DFT results

Within DFT-PBEsol, thiospinel LiTi2S4 is found to have a unit-cell edge length a of 10.04 Å.
Within DFT-PBEsol, C substituting for N (next to 4 Sc and 2 Y) in YScN2 (P4/mmm) (1 in 16) is found to have a unit-cell edge length a of 3.326 Å, a cell length c of 4.672 Å, a mean dopant-site bond length (CN = 6) of 2.364 Å and a volumetric strain based on volume per atom of 0.650 %.
tetragonal Ba1 Hf2 O6 Sr1 (P4/mmm) was studied in DFT-PBEsol, where its unit-cell edge length a equals 4.125 Å, its cell length c equals 8.249 Å, its volumetric mass density equals 8.020 g/cc, its mean NN distance equals 2.224 Å and its mean bond length at the Hf site for 6-fold coordination equals 2.063 Å.
Within DFT-r2SCAN, monoclinic Ga3 In2 N5 (Cm) is found to have a unit-cell edge length a of 5.753 Å, a b-axis length of 3.322 Å and a cell length c of 13.82 Å.